Calculated properties

With PET-MAD-S 1.6 (machine-learned potential), we obtain for Ti4Ru8SnGe3 (Pm-3m) a bulk elastic modulus of 204 GPa.

Calculations on Ni₂CuAl₂ (R3m) with DFT-r2SCAN yield a lattice parameter a of 2.670 Å, a unit-cell parameter c of 29.50 Å, a mass density of 6.427 g/cm3, an average nearest-neighbour interatomic distance of 2.470 Å and a shortest interatomic distance of 2.449 Å.